Simulation summary

formula	method	remark	result
Rh(CH₂CHCH₂)₃(a) → Rh(CH₂CHCH₂)₂(a) + CH₂CHCH₂(a) on the rhodium (211) surface	rev-vdW-DF2	it probably has a faster way to split; DFT didn't follow the whole path	Rh-C distance in the transition state (breaking bond) 2.16 Å; magnitude of the transition state's imaginary frequency (rigid slab) 91 cm-1; net Bader charge on the adsorbate in the transition state -0.28 e; zero-point correction to the forward barrier 0.00 eV
elementary step Rh(CH₂CHCH₂)₂* + H* → Rh(CH₂CHCH₂)* + CH₃CHCH₂* on Al/Rh-terminated RhAl(110)	rev-vdW-DF2	-	Rh-C distance in the transition state (breaking bond) 2.29 Å; C-H distance in the transition state (forming bond) 1.47 Å; magnitude of the transition state's imaginary frequency (rigid slab) 684 cm-1; net Bader charge on the adsorbate in the transition state -0.75 e; zero-point correction to the forward barrier 0.04 eV